Simulation summary

Formula; Space group; Method; Remark; Energy of formation [eV per atom]; experimental value
monoclinic SrH4O2Br2; #12; DFT-PBEsol; -; -1.50; SrH4O2Br2 (phase not stated): formation enthalpy = -1330 kJ/mol, or -1.53 eV/atom (single crystal)
tetragonal CsRb2Au3; #123; DFT-PBEsol; -; -0.13; -
hexagonal LuAgO2; #194; DFT-HSE06; -; -2.35; -
tetragonal ScGaN2; #129; DFT-PBEsol; -; -1.09; -
Na2Al2S3Se; C2; DFT-PBEsol; -; -1.17; -
rhombohedral Na3PSe3S; #160; DFT-r2SCAN; -; -0.95; -
Sc2TiInO; P4/mmm; r²SCAN+D3(BJ); doubtful: it includes the strain energy of another functional's geometry; -1.53; -
CsNa2CeCl6; R3; DFT-r2SCAN; -; -2.36; -
Cd2InBiO6; R3; DFT-HSE06; -; -1.11; -
hexagonal Cs2AgAuTe2; #187; PET-OMat-S+D3(BJ) (machine-learned potential); -; -0.62; -
SnPb5S2Se4; C2/m; DFT-PBEsol; -; -0.52; -
orthorhombic Rb2PbSb2; #72; DFT (LDA); doubtful: it includes the strain energy of another functional's geometry; -0.23; -